According to HSE06 on r2SCAN geometries, an O atom (bonded to 2 In, 1 Ga and 1 Zn at 1.90 to 2.23 Å) in amorphous InGaZnO4 quenched at 3 K/ps (defect-free, quenched sample 3) (remark: such values missed their lab check; a learned potential made the glass) has an oxygen-17 quadrupolar coupling C_Q of -3.00 MHz.
At the B2GP-PLYP-D3(BJ)//ωB97X-D3(BJ) level, cleavage of the SF2Br–F bond in gas-phase SF3Br (remark: not checked against measurements) shows a bond strength (BDE, 0 K) of 3.59 eV.